Computed values

Compound, Space group, Method, Remark, Mixing energy relative to SiGe and SnGe in the F-43m structure [meV atom⁻¹]
Sn3SiGe4, P-43m, LAK, doubtful: it includes the strain energy of another functional's geometry, 43.67
SnSi3Ge4, P-43m, PBEsol, -, 36.57
SnSiGe2, P-4m2, r2SCAN+SOC, doubtful: it includes the strain energy of another functional's geometry, 49.31